compound; symmetry; functional; adsorption energy of whole H2 by a learned potential, which relaxed the structures [eV]
(0001) Ti₃C₂Sb surface; P6₃/mmc, #194; PET-MAD; -0.25
(210) NbNiP surface; Pnma, #62; PET-MAD; -0.24
(210) FeB-type zirconium monogermanide surface; -; PET-MAD; -0.43